Calculated properties

According to G0W0@r2SCAN (with r2SCAN's spin-orbit coupling added), HfSiO4 [I41/amd] has a calculated minimum direct gap minus fundamental gap from G0W0 with spin-orbit coupling of 0.38 eV.
According to G0W0@r2SCAN (with r2SCAN's spin-orbit coupling added), HfGeO4 [No. 88] has a calculated minimum direct gap minus fundamental gap from G0W0 with spin-orbit coupling of 0.12 eV.
At the G0W0@r2SCAN (with r2SCAN's spin-orbit coupling added) level, Na3TeF [Pm-3m] shows a calculated minimum direct gap minus fundamental gap from G0W0 with spin-orbit coupling of 0.08 eV.
According to G0W0@r2SCAN (with r2SCAN's spin-orbit coupling added), HfSnO4 [No. 13] has a calculated minimum direct gap minus fundamental gap from G0W0 with spin-orbit coupling of 0.06 eV.
According to G0W0@r2SCAN (with r2SCAN's spin-orbit coupling added), Rb2Pb2O3 [No. 199] has a calculated minimum direct gap minus fundamental gap from G0W0 with spin-orbit coupling of 0.00 eV.
According to G0W0@r2SCAN (with r2SCAN's spin-orbit coupling added), K3BiTe3 [No. 198] has a calculated minimum direct gap minus fundamental gap from G0W0 with spin-orbit coupling of 0.08 eV.
According to G0W0@r2SCAN (with r2SCAN's spin-orbit coupling added), ZrSiO4 [No. 141] has a calculated minimum direct gap minus fundamental gap from G0W0 with spin-orbit coupling of 0.29 eV.
According to G0W0@r2SCAN (with r2SCAN's spin-orbit coupling added), ZnBeO2 [No. 122] has a calculated minimum direct gap minus fundamental gap from G0W0 with spin-orbit coupling of 0.00 eV.